Crystal, System, Method, Remark, Result
gaseous PO(OMe)2, name: dimethoxooxophosphorus, CCSD(T)//ωB97X-D3(BJ), not checked against measurements, vertical ionization energy 8.74 eV; adiabatic ionization energy 7.26 eV; vertical electron affinity 1.22 eV; adiabatic electron affinity 2.29 eV; anion vertical detachment energy 3.26 eV
gaseous FeOF2, name: difluorooxoiron, B2GP-PLYP-D3(BJ)//ωB97X-D3(BJ), not checked against measurements; spin-contaminated; an electronic state is unsure, vertical ionization energy 11.71 eV; vertical electron affinity 3.76 eV
gaseous GaH3(NHMe2), name: (dimethylamine)trihydridogallium, PBE0-D3(BJ)//ωB97X-D3(BJ), not checked against measurements, vertical ionization energy 9.61 eV; adiabatic ionization energy (the cation is in loosely held pieces) 7.98 eV
gaseous Ta(NtBu)(NH2)2, name: diamido(tert-butylimido)tantalum, ωB97M-V//ωB97X-D3(BJ), not checked against measurements, vertical ionization energy 6.81 eV; adiabatic ionization energy 6.34 eV; vertical electron affinity 0.45 eV; adiabatic electron affinity 0.53 eV; anion vertical detachment energy 0.53 eV
gaseous Pt(PF3), name: (trifluorophosphine)platinum, B2GP-PLYP-D3(BJ)//ωB97X-D3(BJ), not checked against measurements, vertical ionization energy 9.19 eV; adiabatic ionization energy 8.86 eV; vertical electron affinity 1.13 eV; adiabatic electron affinity 1.32 eV; anion vertical detachment energy 1.52 eV
gaseous InMe(OH), name: hydroxo(methyl)indium, B2GP-PLYP-D3(BJ)//ωB97X-D3(BJ), not checked against measurements, vertical ionization energy 7.57 eV; adiabatic ionization energy 6.65 eV; vertical electron affinity 1.28 eV; adiabatic electron affinity 1.64 eV; anion vertical detachment energy 1.97 eV
gaseous SiF3(O2CH), name: trifluoro(formato)silane, PBE0-D3(BJ)//ωB97X-D3(BJ), not checked against measurements, vertical ionization energy 11.85 eV; adiabatic ionization energy 11.15 eV; adiabatic electron affinity 0.54 eV; anion vertical detachment energy 2.70 eV
gaseous Si(SiH3)2, name: bis(silyl)silicon, r2SCAN-D4//ωB97X-D3(BJ), this method's mean absolute error is over its lab check's limit, vertical ionization energy 8.42 eV
gaseous nBu, name: butyl radical, PBE0-D3(BJ)//ωB97X-D3(BJ), not checked against measurements, vertical ionization energy 8.34 eV; adiabatic ionization energy (the cation is rearranged) 7.04 eV
gaseous Ru(Me-amd)2, "name: bis(N,N'-dimethylacetamidinato)ruthenium", r2SCAN-D4//ωB97X-D3(BJ), not checked against measurements, vertical ionization energy 5.95 eV
gaseous CS, name: carbon monosulfide, r2SCAN-D4//ωB97X-D3(BJ), this method's mean absolute error is over its lab check's limit, vertical ionization energy 11.19 eV
gaseous SnH(NH2)3, name: triamidohydridotin, PBE0-D3(BJ)//ωB97X-D3(BJ), not checked against measurements, vertical ionization energy 8.78 eV; adiabatic ionization energy 8.32 eV
gaseous MoBr5, name: molybdenum pentabromide, ωB97M-V//ωB97X-D3(BJ), "not checked against measurements; unsure, as CCSD(T) disagrees", vertical ionization energy 9.14 eV
gaseous GaMe3, name: trimethylgallium (TMGa), B2GP-PLYP-D3(BJ)//ωB97X-D3(BJ), -, vertical ionization energy 9.54 eV
gaseous GaHBr2, name: dibromohydridogallium, CCSD(T)//ωB97X-D3(BJ), -, vertical ionization energy 10.74 eV
gaseous TiBr, name: titanium monobromide, CCSD(T)//ωB97X-D3(BJ), -, vertical ionization energy 7.02 eV